DFT results

1. Rb3Cu8Se6 (C2/m, monoclinic): r2SCAN interband ε2 at 3 eV 3.6, interband ε2 at 5 eV 5.7